Task: estimate the HSE result for Ti migration by the vacancy mechanism in rutile GeO2 (P42/mnm) (path: the lowest for long-range travel along one line, on Ge's site, paired with a vacancy of Ge, charge -4) (remark: a rival form or path lies close; not checked against measurements).
Answer: volume of migration, defined as +∂Em/∂p 3.3 Å³, rate of change of the diffusion barrier with equibiaxial tensile strain in the (001) plane -54 meV/%, lowest (signed) strain coefficient of the migration energy among orientations, under uniaxial tension along [100] -126 meV/% and highest change in migration barrier per unit tensile strain over all orientations, uniaxial stress along [100] 97 meV/%

Q: What does r²SCAN give for the coincidence interface of Ir(111) with TiN(001) (matched at 16:11 surface cells, rotated by 4.3°, TiN strained by 3.6% and 0.3%) (remark: this method missed its lab check; an idealized interface; the partner is strained, as a thick film wouldn't be; a lower structure may exist)?
A: The work of adhesion per unit area is 2.15 J/m2.

Q: What does ωB97M-V//ωB97X-D3(BJ) give for gaseous Rh(allyl)2 (name: bis(allyl)rhodium) (remark: not checked against measurements)?
A: The adiabatic IP is 6.28 eV, the vertical electron affinity is 1.16 eV, the adiabatic electron affinity is 1.47 eV and the vertical detachment energy of the anion is 1.53 eV.

Task: estimate the r²SCAN result for an O atom (bonded to 3 In and 1 Ga; 2.94 Å from the defect) at interstitial H (charge -1; as a hydroxyl; nearest metals Ga at 2.4 Å, Ga at 2.5 Å, In at 2.7 Å, In at 2.7 Å and Ga at 2.7 Å) in amorphous oxide of In and Ga in the atomic ratio 1:1 (remark: such values missed their lab check; a learned potential made the glass; metals trap two of the electrons, and in HSE06 such forms are almost never as stable as charge +1; includes a lasting rearrangement of the glass).
Answer: ¹⁷O QCC (C_Q) -3.25 MHz and electric-field-gradient (EFG) asymmetry η 0.24

Q: What does ωB97M-V//ωB97X-D3(BJ) give for gaseous CoCl2(tmeda)⁻ (anion of: dichloro(tetramethylethylenediamine)cobalt)?
A: The ground-state multiplicity is 3.

Task: estimate the RPBE + harmonic transition-state theory result for hydrogen diffusing interstitially in cubic iron (Im-3m) (ferromagnetic, no tunneling) (remark: this method missed its lab check on activation energies; rough, as the barrier is comparable to kT).
Answer: ratio of the diffusion coefficient of deuterium to that of hydrogen at 100 °C 0.63, ratio of the diffusion coefficient of deuterium to that of hydrogen at 400 °C 0.69 and ratio of the diffusion coefficient of deuterium to that of hydrogen at 800 °C 0.71

Task: estimate the HSE result for a hafnium-site vacancy (V_Hf) in m-hafnium oxide (charge +1, spin 1/2, about C1 symmetry, nucleus: Hf with 7 O at 2.04 to 2.22 Å, 2.22 Å from the atom with the most spin) (remark: a lower, rearranged state exists; the state is in doubt; the isotropic part lacks core polarization).
Answer: isotropic hyperfine coupling constant of ¹⁷⁷Hf -11.3 MHz and ¹⁷⁷Hf anisotropic hyperfine parameter b (A∥ = a + 2b) -0.71 MHz

Task: estimate the r²SCAN result for an ordered alloy with B on 1 of 32 Si sites in Si (Fd-3m) (neutral Si31B cell of symmetry I-43m, in shear on (111) along [11-2], other stresses relaxed).
Answer: ΔV/V0 at shear strain γ = 21% -1.4 %, ΔV/V0 at shear strain γ = 24.5% -2.1 %, ΔV/V0 at shear strain γ = 28% -2.8 %, ΔV/V0 at shear strain γ = 31.5% -3.6 % and ΔV/V0 at shear strain γ = 35% -4.6 %